Computed values

RbCdBr3 [Pnma] was studied in r2SCAN+rVV10 (remark: without LO-TO splitting), where its highest optical phonon frequency at Γ equals 180 1/cm. Na2TeO4 [P2/c] was studied in DFT-HSE06, where its theoretical direct gap Eg^dir equals 3.85 eV. TaV2Os [F-43m] was studied in DFT-r2SCAN, where its magnetization M equals 0.0 μB/atom. Experimentally, ZrTe2 (P-3m1) has a density of 6.38 g/cm³ and a cohesive energy of 4.58 eV per atom (heats of formation). Within r2SCAN+rVV10, 1T-ZrTe2 [P-3m1] is found to have a ρ_calc of 6.20 g/cc, an energy relative to competing phases of -72 meV atom⁻¹, an energy of cohesion of 4.72 eV per atom and a N(EF) of 0.20 per eV per atom. Ba2CeTiO6 [C2/m] was studied in DFT-HSE06, where its theoretical direct gap Eg^dir equals 4.07 eV. Within DFT-r2SCAN, K4Au7Ge2 [R-3m] is found to have a ρ_calc of 8.14 g/cc, an energy relative to competing phases of -42 meV atom⁻¹, an energy of cohesion of 3.08 eV per atom and a N(EF) of 0.23 per eV per atom. SnOBr2 [Immm] was studied in r2SCAN+rVV10, where its ρ_calc equals 5.12 g/cc, its energy relative to competing phases equals 234 meV atom⁻¹ and its energy of cohesion equals 3.28 eV per atom. ScZr2Ge [Cmcm] was studied in DFT-PBEsol, where its enthalpy of formation equals -0.5 eV per atom.